Q: What does RPBE//rev-vdW-DF2 give for SiCl2OCH(CH2N(CH3)2)(CH3) on the Ni-terminated δ-Ni2Si(100) surface (b < a < c) (remark: the same calculation in rev-vdW-DF2 missed its lab check)?
A: The formation energy (against CH4(g), NH3(g), H2O(g), SiH4(g), HCl(g) and H2(g)) is 2.82 eV.

Q: What does HSE06 + transition-state theory with a kT/h prefactor give for trivalent Si center back-bonded to two Si atoms and one O atom near the Si(001)/Al2O3 interface (0.6 Å into the Si from interface 1, the upper (001) face of Si against Al2O3, total charge 0, reaction: Si-H + H2O → Si-OH + H2) (remark: one path at one site in one model; not checked against measurements)?
A: The common logarithm of the forward rate coefficient in s⁻¹, with zero-point correction, at 125 °C is -2.3, the common logarithm of the forward rate coefficient in s⁻¹, with zero-point correction, at 400 °C is 4.1, the log10 of the ZPE-corrected reverse rate constant in s⁻¹ at 125 °C is -3.1 and the log10 of the ZPE-corrected reverse rate constant in s⁻¹ at 400 °C is 3.7.

Task: estimate the LAK on r2SCAN geometries result for an O atom (bonded to 1 In, 1 Ga and 1 Zn at 1.80 to 2.09 Å) in low-density non-crystalline InGaZnO4 (mass density 5.24 g/cm³) (melt-quench model no. 5, without defects) (remark: such values missed their lab check; a learned potential made the glass).
Answer: ¹⁷O quadrupole coupling C_Q (eQV_zz/h) 5.36 MHz

Task: estimate the LAK on r2SCAN geometries result for an O atom (bonded to 2 In and 2 Zn at 2.01 to 2.19 Å) in amorphous indium zinc oxide with an atomic In:Zn ratio of 1:1 (melt-quench model no. 1, without defects) (remark: such values missed their lab check; a learned potential made the glass).
Answer: ¹⁷O quadrupole coupling C_Q (eQV_zz/h) 2.37 MHz

Task: estimate the scalar-relativistic ωB97M-V result for an isolated pair of neutral He and Ni atoms (lowest electronic state found, relative to the separate atoms) (remark: not checked against measurements).
Answer: interaction potential at an internuclear distance of 0.6 Å 66.30 eV, interaction potential at an internuclear distance of 0.7 Å 38.56 eV, interaction potential at an internuclear distance of 0.8 Å 22.49 eV, interaction potential at an internuclear distance of 0.9 Å 13.03 eV, interaction potential at an internuclear distance of 1 Å 7.533 eV and interaction potential at an internuclear distance of 1.1 Å 4.418 eV

Q: What does HSE06-D3(BJ)//r2SCAN+rVV10 with a ωB97M-V cluster correction give for the reaction SiH3(g) + Cl* → SiH3Cl(g) (abstraction by a radical) at a surface Ge atom on chlorine-terminated Ge(001)-2×1 surface (surface cell area 2.56 nm²) (remark: r2SCAN+rVV10 missed its lab check on barriers; no saddle was found; the barrier from the intact adsorbed state is unknown)?
A: The ΔE‡_overall, largest rise from any state to a subsequent one, desorption step included is 0.34 eV.

Task: estimate the HSE06 hybrid DFT result for interstitial H adjacent to substitutional C in Si (charge 0, spin 1/2, about C3v symmetry, nucleus: Si with 4 Si at 2.35 to 2.37 Å, 3.86 Å from the atom with the most spin, mean of 6 alike) (remark: the isotropic part lacks core polarization).
Answer: isotropic part of the ²⁹Si hyperfine tensor -7.54 MHz and anisotropic ²⁹Si hyperfine constant b (A∥ = a + 2b) -0.60 MHz

Q: What does HSE06 hybrid DFT give for Na substituting for Al in AlN (most stable geometry for each charge state) (remark: not checked against measurements)?
A: The Ω_rel for q = -2 with EF at the valence-band maximum is 10.3 Å3, the trace of the relaxation volume tensor for q = -2, EF at the CBM is -3.6 Å3, the sensitivity of the defect formation energy to biaxial tensile strain in the (001) plane, charge state -2, electron chemical potential at the VBM is -452 meV/% and the strain sensitivity of the charged-state formation energy at the VBM, q = -2, uniaxial tensile stress along [100], signed per unit tensile strain is -160 meV/%.

Q: What does PBEsol ΔSCF on r2SCAN+rVV10 geometries give for a Sn atom (in Cl3Sn; bonded to 3 Cl, and to Ir of the surface) of reacted SnCl4 (split into Cl3Sn (on Ir) and Cl (on Ir)) on bare Ir(111) (coverage 0.98 per nm²) (remark: its lab check passed, but had no case like this; its calibration, in a metal, may not carry over; other products may be lower)?
A: The Sn 3d5/2 binding energy (referenced to the Fermi level, calibrated to one measured line) is 485.35 eV.

Task: estimate the HSE06-D3(BJ)//r2SCAN+rVV10 with a ωB97M-V cluster correction result for the etch step (*O)3HfF + HF(g) + H2O(g) → (*O)2HfF2···*OH + H2O(g) (HF adding across the Hf-O back bond, with H2O as the proton's relay; Hf in place of the reacting Si atom) on OH-terminated SiO2(101) (α-cristobalite, single silanols, 4.9 OH nm⁻²) (1.63 nm² supercell) (remark: r2SCAN+rVV10 missed its lab check on barriers; a better way to the gas may need less; no saddle was found).
Answer: ΔE_overall (maximum of later-state minus earlier-state energy, incl. desorption) 0.80 eV

Q: What does RPBE//rev-vdW-DF2 give for the reaction SiSiSi* → Si2* + Si* on Rh(211) (remark: an adsorbate's atoms are at most weakly bonded to each other; the barrier may be too low, as DFT didn't follow the whole path)?
A: The forward activation barrier from the adsorbed reactant is 0.54 eV.

Task: estimate the B3LYP-D4/C-PCM result for the second intermediate in the aqueous cleavage of the Si-O bond of SiF3-OSO2OH (a cluster model of SiO2 in sulfuric acid) by acid hydrolysis with H3O⁺ (3 further explicit waters, etchant at 1 mol/L, associative path; at this point: adduct).
Answer: Si–O(leaving group) distance 1.812 angstrom

Task: estimate the dielectric-dependent range-separated hybrid r2SCAN result for free-standing 1T-SnS2 monolayer with Cl at the S site.
Answer: q at EF = E_VBM + Eg/2 1 e, upper limit of the stable charge-state range 1 e and most negative stable charge state -1 e

Task: estimate the ωB97X-D3(BJ) result for gaseous SiF2(NH3)⁻ (doublet, in loosely held pieces, anion of: amminedifluorosilicon) (remark: the ion is at best metastable).
Answer: shortest d(Si–F) 1.692 angstrom and Si–N interatomic distance 3.742 angstrom

Task: estimate the r2SCAN-D4//ωB97X-D3(BJ) result for electron-impact ion-pair formation from gas-phase SiOClBr giving SiOCl⁺ and Br⁻ (remark: not checked against measurements).
Answer: thermodynamic energy threshold E_thr at 0 K 9.66 eV

Task: estimate the HSE06 hybrid DFT result for interstitial O near the interface of amorphous Al2O3 on amorphous InGa3Zn2O8 (0.9 Å into the amorphous InGa3Zn2O8 from interface 2, bonded to 1 Al + 1 Ga + 1 O at charge +2, bonded to 1 Ga + 1 In + 1 Zn at charge -2) (remark: one site in one model; includes a wider rearrangement of the stack; the defect moves or rebonds away from this site; not converged with the cell's size; its depth differs with its charge; this method missed its lab check; includes rebonding).
Answer: mass-weighted structural difference between the equilibrium geometries in charge states 0 and -2 27.2 amu^½ Å